Simulation summary

BiAgO<sub>2</sub> (R-3m, rhombohedral)
functional: DFT-PBEsol
remark: without LO-TO splitting
highest-frequency Γ mode without LO–TO splitting: 552 cm-1